First-principles data

When trigonal ordered KPbP₀.₅Sb₀.₅ [P3m1, no. 156] is calculated with PBE, the atomic volume is 36.1 A^3/atom. When monoclinic Ge1 Ir1 Ni2 Pt1 Si3 [Pm, no. 6] (2 + 2 superlattice) is calculated with PBEsol, the atomic volume is 13.5 A^3/atom. When orthorhombic ordered Cs₀.₅Rb₀.₅CuS₂ [Amm2, no. 38] (3 + 3 superlattice) is calculated with PBEsol, the atomic volume is 32.7 A^3/atom. When monoclinic ordered CoNiSi₁.₅Ge₀.₅ [Pm, no. 6] is calculated with MACE-MPA-0 (machine-learned potential), the atomic volume is 12.2 A^3/atom.